DFT results

Q: What does MACE-MPA-0 (machine-learned potential) give for Gd6As2PSb3 (C2/m)?
A: The G_Hill is 40.96 GPa, the isotropic Young's modulus in the Voigt–Reuss–Hill (VRH) scheme is 101.9 GPa, the VRH Poisson's ratio is 0.244, the longitudinal acoustic velocity (polycrystalline average) is 4.032 km s⁻¹, the S-wave velocity of the polycrystalline material is 2.347 km s⁻¹ and the elastic Debye temperature θ_D is 256.1 K.

Task: estimate the PBEsol result for orthorhombic InO4V.
Answer: G_Hill 41.62 GPa, isotropic Young's modulus in the Voigt–Reuss–Hill (VRH) scheme 106.8 GPa, VRH Poisson's ratio 0.282, longitudinal acoustic velocity (polycrystalline average) 5.419 km s⁻¹, S-wave velocity of the polycrystalline material 2.984 km s⁻¹ and elastic Debye temperature θ_D 414.8 K

Task: estimate the MACE-MPA-0 (machine-learned potential) result for Cd2Ir3Sr6Zn (Cm).
Answer: G_Hill 9.30 GPa, isotropic Young's modulus in the Voigt–Reuss–Hill (VRH) scheme 24.41 GPa, highest zone-center phonon frequency of the computed cell 210.1 cm^-1, mixing enthalpy with respect to R3m Sr2IrZn and R3m Sr2IrCd -1.653 meV atom⁻¹, VRH Poisson's ratio 0.312 and longitudinal acoustic velocity (polycrystalline average) 2.494 km s⁻¹

Task: estimate the MACE-MPA-0 (machine-learned potential) result for CsKAg2O4 (C2).
Answer: G_Hill 9.22 GPa, isotropic Young's modulus in the Voigt–Reuss–Hill (VRH) scheme 24.45 GPa, highest zone-center phonon frequency of the computed cell 524.2 cm^-1, mixing enthalpy with respect to C2/c CsAgO2 and C2/c KAgO2 12.34 meV atom⁻¹, VRH Poisson's ratio 0.326 and longitudinal acoustic velocity (polycrystalline average) 3.041 km s⁻¹

Q: What does MACE-MPA-0 (machine-learned potential) give for Y4CNO2 (I4/mmm)?
A: The G_Hill is 102.5 GPa, the isotropic Young's modulus in the Voigt–Reuss–Hill (VRH) scheme is 249.6 GPa, the single-crystal elastic constant C11 is 285.7 GPa, the single-crystal elastic constant C12 is 72.93 GPa, the single-crystal elastic constant C13 is 70.27 GPa and the single-crystal elastic constant C33 is 329.8 GPa.

Task: estimate the PET-MAD-S 1.6 (machine-learned potential) result for HgSSeZn (R3m).
Answer: G_Hill 20.27 GPa, isotropic Young's modulus in the Voigt–Reuss–Hill (VRH) scheme 54.40 GPa, single-crystal elastic constant C11 86.06 GPa, single-crystal elastic constant C12 41.91 GPa, single-crystal elastic constant C13 39.34 GPa and single-crystal elastic constant C33 103.6 GPa

Q: What does PET-OMat-S (machine-learned potential) give for NiRu2 (P-3m1)?
A: The G_Hill is 127.1 GPa, the isotropic Young's modulus in the Voigt–Reuss–Hill (VRH) scheme is 325.5 GPa, the single-crystal elastic constant C11 is 462.2 GPa, the single-crystal elastic constant C12 is 176.2 GPa, the single-crystal elastic constant C13 is 119.6 GPa and the single-crystal elastic constant C33 is 468.7 GPa.

Task: estimate the rVV10 result for NiIn2S4 (C2/m).
Answer: G_Hill 17.75 GPa, isotropic Young's modulus in the Voigt–Reuss–Hill (VRH) scheme 46.51 GPa, highest zone-center phonon frequency of the computed cell 342.8 cm^-1, maximum local spin moment 1.222 Bohr magnetons and VRH Poisson's ratio 0.310